First-principles data

1. indium yttrium aluminum nitride InYAl₂N₄ (No. 6): DFT (PBE) electron effective mass 0.21 m_e
2. Sr4As2O (I4/mmm), +1.5% uniaxial strain along [110]: DFT (PBEsol) (remark: doubtful) static dielectric constant 50.9
3. Co-Pt-Cu compound CoPtCu₂ (No. 65): RPBE magnetic moment 0.52 μB/atom
4. platinum palladium nickel germanide PtPd₂NiGe₄ (No. 6), ε_biax = -0.75% in the (001) plane: DFT (PBE) longest distance from Ni to its first shell of neighbours 2.551 Å, strain normal to the (001) plane 0.923 %